Calculated properties

At the r²SCAN+rVV10 level, PrC12Br2 in C2/m (remark: 4f moments left out) shows a magnetic moment of 0.00 μB/atom.

According to r2SCAN, RhMgSi(101) in Pnma (remark: on (101), nearest to Rh) has a ΔE‡_diss from H2(g) (r²SCAN) of 0.19 eV and an E_ads(dissociated H2, adjacent fragments, r2SCAN) of -0.62 eV.

According to r²SCAN+rVV10, In8Mg in Immm (remark: 46% if the elements aren't told apart) has a dominant facet family's share of the equilibrium crystal shape (ECS) area of 29 %.

According to r2SCAN, Hf10C6As5 in P2/m has a modulus of elasticity in shear of 85 GPa and a Young's modulus E of 216 GPa.

According to r2SCAN, TaHf6ScGe16(1-10) in P1 (remark: on the HfTaGe6 side of (1−10), with the saddle 0.21 eV below the gas) has a ΔE‡_diss from H2(g) (r²SCAN) of 0 eV.

According to HSE06, Nb13KO33 in Pmmm has a calculated Eg of 3.10 eV.

At the r2SCAN level, Ho2Rh12As7 in P-3 shows a ΔHf of -0.76 eV atom⁻¹.

At the r²SCAN+U level, MnSiAs2O6 in P21/c shows a ΔHf of -2.00 eV atom⁻¹.